Calculated properties

1. (0 0 1)-oriented Ti₃Ga₂N surface in P4₁32, 10.2 Å film: r²SCAN surface energy per unit area 2.17 J/m²